DFT results

When Sc<sub>2</sub>Sr<sub>2</sub>O<sub>5</sub> (111) (Cmce) is calculated with DFT (r2SCAN) (remark: perhaps lowered by a distortion), the surface energy per unit area is 0.85 J/m².
We ran DFT (r2SCAN) on the (13-41) surface of Ca4IrO6 (R-3c) and found that its surface energy per unit area is 1.24 J/m².
We ran DFT (r2SCAN) on the (103) surface of PbZr2O2 (I4/mmm) and found that its surface energy per unit area is 0.95 J/m².
We ran DFT (r2SCAN) on ZrHf<sub>2</sub>GeO<sub>8</sub> (100) (I-42m) and found that its surface energy per unit area is 1.66 J/m².